When the aqueous cleavage of the Si-N bond of Si(NH2)3-NHSi(NH2)3 (a cluster model of silicon nitride) by OH⁻ (3 further explicit waters, etchant at 1 mol/L, associative path) is calculated with ωB97M-V/C-PCM//B3LYP-D4 (remark: this method missed its lab check), the Gibbs energy of the reactant complex relative to the separated reactants (25 °C) is 36.6 kJ/mol, the Gibbs energy of the first transition state relative to the separated reactants (Si-O forms, 25 °C) is 84.7 kJ/mol, the Gibbs energy of the first intermediate relative to the separated reactants (adduct, 25 °C) is 56.4 kJ/mol, the Gibbs energy of the second intermediate relative to the separated reactants (adduct, 25 °C) is 32.5 kJ/mol, the Gibbs energy of the third transition state relative to the separated reactants (H transfer, 25 °C) is 72.2 kJ/mol and the Gibbs energy of the third intermediate relative to the separated reactants (adduct, 25 °C) is 74.6 kJ/mol.
When the ligand transfer F* + TiCl4 → Cl* + TiFCl3, which hands Cl to a top Al atom (originally bonded to 5 F) on surface site with coordination number 5 on α-AlF3(01-12) (1.92 nm² supercell) is calculated with r2SCAN+rVV10 (remark: the ligand ends on another atom), the Cl-Al distance in the product between the atoms that were meant to bond is 3.98 Å.
We ran DLPNO-CCSD(T)/CBS//B3LYP-D4 plus ωB97M-V/SMD solvation on HF2⁻ attack on a Si(OH)3-OSi(OH)3 cluster representing SiO2 with Si–O bond rupture in aqueous medium (microsolvated by 3 extra waters, 1 mol/L etchant, associative route) (remark: this method missed its lab check) and found that its Gibbs energy barrier at 25 °C (largest rise from the reactants or any minimum reached first) is 51.6 kJ/mol and its log10 of the Eyring rate per bond in s⁻¹ (25 °C, 1 mol/L of etchant) is 3.8.
When tetrakis(dimethylamido)molybdenum adsorbed on a full inhibitor layer of butanethiol (bound by BuSH → C4H9* + S* + ½ H2; 2.7 per nm²) on bare W(110) (1.48 nm² cell, gas at 10 Pa) is calculated with transition-state theory on rev-vdW-DF2//r2SCAN+rVV10 (remark: not checked against measurements; with estimated vibrations), the log10 of the equilibrium fractional coverage by the intact molecule, ignoring reactions (250 °C) is -7.1.